compound & symmetry & system & theory & remark & result \\
\hline
Ti3MoC2N2 & C2 & - & PBEsol+DMFT & - & largest lasting magnetic moment of any d shell in the paramagnetic regime 0.157 Bohr magnetons; instantaneous d-shell moment (maximum over sites) 1.725 Bohr magnetons; quasiparticle mass enhancement 1.135 \\
La$_{2}$PbSnO$_{6}$ & R3, rhombohedral & neutral lead vacancy, 40-atom cell & hybrid DFT (HSE06) & - & calculated gap between the highest occupied and lowest unoccupied levels 1.920 eV \\
(100)-oriented K$_{2}$AgVSe$_{4}$ surface & Fddd, orthorhombic & 5.9 Å film & HISS & - & largest local spin magnetic moment μ$_{spin}$ 2.088 Bohr magnetons \\
Mo2SSe3 & Pmm2 & Cr substituting for Mo (site 3 of 4), 1 in 8 & hybrid DFT (HSE06) & - & calculated widest DOS gap near the Fermi level E$_{F}$ 0.865 eV; calculated gap between the highest occupied and lowest unoccupied levels 0.865 eV \\
BaCu & R$\bar{3}$m, rhombohedral & neutral barium vacancy, 28-atom cell & DFT (r2SCAN) & - & mean radial shift ⟨Δr⟩ of the defect's first neighbours (negative if inward) 0.016 angstrom; largest displacement of a host atom 0.063 angstrom \\
TiVO$_{3}$ & R$\bar{3}$, rhombohedral & titanium-site tin, 1 in 8 & vdW-DF-cx & - & total spin moment m$_{s}$ of the cell 0.000 Bohr magnetons; largest local spin magnetic moment μ$_{spin}$ 2.074 Bohr magnetons \\
(110)-oriented YAg$_{8}$ surface & I4/mmm, tetragonal & 18.6 Å film & r2SCAN+D3(BJ) & - & DOS within ~0.2 eV of E$_{F}$ 0.437 states/eV per atom \\
NpOI & P4/nmm, tetragonal & iodine-site tellurium, 1 in 8 & LDA+U & - & total spin moment m$_{s}$ of the cell 31 Bohr magnetons; largest local spin magnetic moment μ$_{spin}$ 3.373 Bohr magnetons \\
LaEu$_{2}$Al$_{6}$Ge$_{6}$ & P$\bar{3}$1m, trigonal & - & PET-OMat-S (machine-learned potential) & - & S-wave velocity of the polycrystalline material 2.446 km/s; Debye temperature Θ$_{D}$ from the average sound velocity 287.4 K \\
PtPd$_{3}$ & P$\bar{6}$m2, hexagonal & platinum-site gallium, 1 in 9 & DFT (r2SCAN) & - & a-axis length 2.756 angstrom; length of lattice vector c 9.102 angstrom; doped-site bond distance d$_{avg}$, averaged over the 12 nearest neighbours 2.739 angstrom; volume change per atom -0.267 % \\
NiWO4 & P2/c & (110) surface, 10.6 Å film & LDA+U & not the ground state & largest local spin magnetic moment μ$_{spin}$ 1.691 Bohr magnetons \\
ordered Mg$_{0.5}$Cd$_{0.5}$Te & P1, triclinic & cadmium-site silver (site 1 of 2), 1 in 8 & DFT (PBEsol) & - & substitution energy E$_{sub}$ 1.48 eV \\